Calculated properties

[r2SCAN+U+rVV10 fit to orders] Cs2MnVBr6 (Fm-3m, cubic), transition: Curie: mean-field TC from exchange constants fitted to the energies of magnetic configurations = 65 K, Curie–Weiss temperature ΘCW from exchange parameters fitted to magnetic orderings = 58 K, spin-wave bandwidth (total-energy mapping method) = 19 meV, spin-wave stiffness constant from a fit to the energies of magnetic configurations = 37 meV Å²